a substrate-free ZrO2 film 6 cation layers thick, cut parallel to the (001) plane of the antipolar Pbca crystal (10.1 × 5.3 × 5.1 Å cell setting, bare surfaces, 2 Zr replaced by Gd in the topmost cation layer and 1 O removed from the slab per 53 Å² cell) was studied in PBEsol on r2SCAN+rVV10 geometries (remark: not checked against measurements; includes a lasting rearrangement of the host), where its solution energy (taking up bixbyite Gd2O3 and giving off monoclinic ZrO2) equals -0.310 eV per Gd and its change on doping in the vacuum-level step (face near the dopants minus far face) equals -0.07 eV.